First-principles data

HISS predicts that an O vacancy with added Cl near the interface of amorphous Al2O3 on amorphous SiO2 (0.6 Å into the amorphous Al2O3 from interface 1) (remark: one site in one model; shallow levels aren't counted; includes a wider rearrangement of the stack; its depth differs with its charge) has a most stable defect charge state with the Fermi energy at the amorphous Al2O3 valence-band edge of 1 e and a most stable charge state when E_F lies at the CBM of a-Al2O3 of -1 e.